DFT results

low-density a-InGaZnO4 (ρ = 5.24 g/cm³), O atom (neighbours Zn at 1.93 Å (which has 4 O), In at 2.01 Å (3 O), In at 2.12 Å (5 O); 2.68 Å from the defect) at an O vacancy (charge +1; the missing O was bonded to 3 In and 1 Zn; nearest metals In at 1.6 Å, In at 2.0 Å, In at 2.8 Å, Zn at 2.8 Å and Zn at 3.3 Å); r2SCAN (remark: a learned potential made the glass; this form is never the stable one in HSE06); net s spin on the atom (in its PAW sphere) 0.005 electrons; net p spin on the atom (in its PAW sphere) 0.091 electrons